DFT results

At the HSE06 + SOC level, valence-band holes in SnSO4 (stannous sulfate) [Pnma, orthorhombic] shows a Seebeck coefficient at 300 K and a carrier concentration of 1e+18 cm⁻³ of 635 μV K⁻¹, a Seebeck coefficient at 300 K and a carrier concentration of 1e+19 cm⁻³ of 437 μV K⁻¹, a Seebeck coefficient at 300 K and a carrier concentration of 1e+20 cm⁻³ of 244 μV K⁻¹ and a Seebeck coefficient at 300 K and a carrier concentration of 1e+21 cm⁻³ of 84 μV K⁻¹.
According to r2SCAN + SOC, electrons in BaZnO2 [P3121] has a Seebeck coefficient at 300 K and a carrier concentration of 1e+18 cm⁻³ of -374 μV K⁻¹, a Seebeck coefficient at 300 K and a carrier concentration of 1e+19 cm⁻³ of -186 μV K⁻¹ and a Seebeck coefficient at 300 K and a carrier concentration of 1e+20 cm⁻³ of -56 μV K⁻¹.